DFT results

Crystal & Space group & Method & Lowest Γ-point phonon frequency excluding acoustic modes (imaginary reported as negative) [cm^-1] \\
\hline
Ni$_5$CoSi$_6$ & Pmm2, no. 25 & r2SCAN & 100.5 \\